Calculated properties

Within PBE+D3(BJ), TaAlSe4 (No. 187) (at 0.5 GPa) is found to have a ΔV/V of -1.082 %.
Within DFT-PBEsol, InYN2 (No. 166) (at 3 GPa) is found to have a ΔV/V of -1.661 %.